With BLYP, we obtain for RuCo2NiSi8 [P4/mmm] (+1% biaxial strain in the (001) plane) (remark: doubtful) a mean density of states in a window of roughly ±0.4 eV centred on EF of 0.372 states/eV per atom.